1. amorphous In-Zn oxide (In:Zn = 1:1), In atom (bonded to 6 O at 2.14 to 2.32 Å), defect-free, quenched sample 4: r2SCAN with semicore states (remark: such values missed their lab check, which had only other elements; a learned potential made the glass) ¹¹⁵In quadrupolar coupling constant C_Q -107 MHz